silicon-rich amorphous SiN:H network in which H makes up 13% of the atoms (Si52N56H16 cell), reaction Si-Si + HCl → Si-Cl + H-Si of one molecule with one Si-Si bond, reactants, molecule in place by a typical 2.44 Å Si–Si bond, attacked Si bonded to 3 N and 1 Si, the Si that leaves bonded to 3 N and 1 Si at 90°, 114° and 119° to the bond; r²SCAN+rVV10 (remark: the glass is a bond-switching model); distance d between the Si at the site of attack and the leaving Si: 2.59 Å; Si–Cl_mol distance at the attacked Si: 2.80 Å; interatomic distance between the reacting molecule's Cl and the migrating H: 1.31 Å; Si(leaving)–H(transferred) distance: 2.54 Å